{"compound": "monoclinic Zr2LiS4", "space_group": "P2/m", "method": "DFT-r2SCAN", "calculated bandgap [eV]": 0.00}
{"compound": "orthorhombic Cs2CdS2", "space_group": "Ibam", "system": "+1.6% equibiaxial strain in (010)", "method": "DFT-PBEsol", "calculated minimum direct energy gap [eV]": 2.239}
{"compound": "trigonal MgHg2Zn3Te6", "space_group": "P3m1", "system": "uniaxially strained by -3.6% along [0001]", "method": "PET-OMAD-S+D3(BJ) (machine-learned potential)", "remark": "without LO-TO splitting", "maximum zone-center phonon frequency (no LO-TO splitting) [1/cm]": 292}
{"compound": "orthorhombic Mo3Mn", "space_group": "Cmmm", "method": "DFT-PBEsol", "density of electronic states g(E) within roughly 0.2 eV on either side of the Fermi level [states/eV per atom]": 0.777, "⟨vF⟩ [10⁵ m/s]": 4.687, "spin polarisation near the Fermi level [%]": 23.44, "Voigt–Reuss–Hill shear modulus [GPa]": 113.0, "polycrystalline Young's modulus (Hill) [GPa]": 296.3, "highest spin magnetic moment among all atomic sites [μ_B]": 1.754}